Computed values

When InSCl in P3m1 is calculated with r²SCAN+D3(BJ), the cell volume per atom is 27.7 Å³/atom.